Computed values

1. diffusion of the Al self-interstitial along the Σ7 (321)[-111] symmetric tilt grain boundary in CsCl-type RuAl: RPBE (remark: not checked against measurements; the defect's lowest form includes an antisite, and might come apart) defect formation energy at the boundary minus that of the same defect in bulk RuAl -3.82 eV
2. diffusion of the Ru vacancy along the coincidence interface of RuAl(110) with Ta-terminated WC-type TaN(0001), coincidence-site match of 6:10 surface cells, θ = 24.7°, TaN strain 1.6%, -0.5%: RPBE (remark: the same calculation in r2SCAN missed its lab check; an idealized interface) defect formation energy at the boundary minus that of the same defect in bulk RuAl -0.23 eV